Simulation summary

With WC, we obtain for the cadmium lead telluride CdPb4Te5 in No. 139 a theoretical E_gap of 0.2 eV.
Calculations on the lanthanum gold silicide La2AuSi in No. 47 with optB88-vdW yield a theoretical E_gap of 0.0 eV.
With SCAN, we obtain for Hf2W3Mn in R-3m (on the lattice of Hf2Cr3Mn) a theoretical E_gap of 0.0 eV.
With HSE06, we obtain for the Hf-Ru compound Hf2Ru in No. 164 a theoretical E_gap of 0.0 eV.